{"compound": "bare α-Al2O3(0001)", "system": "surface Al atom (bonded to 3 O, and to C of the adsorbate; 0.5 Å above the adsorbate-free surface's top heavy atom; one of 2 alike) beside reacted GaMe3 (split into CH3Ga (on O) and 2 × CH3 (on Al)), coverage 0.73 per nm²", "method": "PBEsol ΔSCF on r2SCAN+rVV10 geometries", "remark": "its lab check passed, but had no case like this; other products may be lower", "core-level Al 2p3/2 binding-energy shift (relative to the substrate's own line) [eV]": -0.93}